monoclinic Hf2S3Se (space group C2/m, No. 12) was studied in LDA, where its calculated direct band gap equals 0.751 eV.